First-principles data

compound; symmetry; method; result
Sr2Ga3Ge; Fmmm; r2SCAN; "n(Ge 4p) per atom summed over filled states 3.3; EF-referenced center of mass of the occupied Ge 4p partial DOS -2.65 eV"
delta-Ni5Ga3; -; r2SCAN; "n(Ni 3d) per atom summed over filled states 8.9; EF-referenced center of mass of the occupied Ni 3d partial DOS -2.13 eV; n(Ga 4s) per atom summed over filled states 1.2; EF-referenced center of mass of the occupied Ga 4s partial DOS -7.68 eV; n(Ga 4p) per atom summed over filled states 2.5; EF-referenced center of mass of the occupied Ga 4p partial DOS -4.62 eV"
MgPdCu2; P4/mmm; r2SCAN; "n(Pd 4d) per atom summed over filled states 9.6; EF-referenced center of mass of the occupied Pd 4d partial DOS -3.44 eV; n(Cu 3d) per atom summed over filled states 9.8; EF-referenced center of mass of the occupied Cu 3d partial DOS -2.98 eV"
Co2Ni3Pd; R-3m; r2SCAN; "n(Co 3d) per atom summed over filled states 7.7; EF-referenced center of mass of the occupied Co 3d partial DOS -2.99 eV; n(Ni 3d) per atom summed over filled states 8.8; EF-referenced center of mass of the occupied Ni 3d partial DOS -2.26 eV; n(Pd 4d) per atom summed over filled states 9.3; EF-referenced center of mass of the occupied Pd 4d partial DOS -3.91 eV"